DFT results

We ran r2SCAN+rVV10 on Cs5In(P2Se6)2 in #84 and found that its formation enthalpy is -0.84 eV per atom.
When BaLaTi2O5 in P4/mmm is calculated with r2SCAN+U, the formation enthalpy is -3.24 eV per atom.
We ran r²SCAN on Pd5Au4 in C2/m and found that its formation enthalpy is -0.09 eV per atom.
When Ba2Ag3InGa4 intermetallic in #115 is calculated with r²SCAN, the formation enthalpy is -0.35 eV per atom.
When NaAgSnCl4 (sodium silver tin chloride) in #74 is calculated with r2SCAN+rVV10, the formation enthalpy is -1.27 eV per atom.
We ran r2SCAN+rVV10 on C14H14Cl2Zr in #15 and found that its formation enthalpy is -0.21 eV per atom.
We ran r²SCAN on La7Ru4C9 (lanthanum ruthenium carbide) in #12 and found that its formation enthalpy is -0.37 eV per atom.
When Li4Tb3ErTe8 in R-3m is calculated with r2SCAN+rVV10, the formation enthalpy is -1.52 eV per atom.
When Ca4Pt3Bi8 intermetallic in #115 is calculated with r2SCAN+rVV10, the formation enthalpy is -0.59 eV per atom.
When ZnPu2F8 (zinc plutonium fluoride) in #12 is calculated with r²SCAN, the formation enthalpy is -3.67 eV per atom.
When Cs2ScBr5 in I4mm is calculated with r2SCAN+rVV10, the formation enthalpy is -2.01 eV per atom.
We ran r2SCAN+rVV10 on Ag2AuI4 (silver gold iodide) in #111 and found that its formation enthalpy is -0.10 eV per atom.